Simulation summary

| Compound | Symmetry | Theory | Lattice parameter along the a axis [Å] | b [Å] | Lattice parameter c [Å] | Calculated density [g/cm^3] | Mean NN distance [Å] | Smallest interatomic separation [Å] |
|---|---|---|---|---|---|---|---|---|
| WMoC | P21212 | PBE | 4.747 | 5.227 | 6.087 | 12.83 | 2.106 | 2.097 |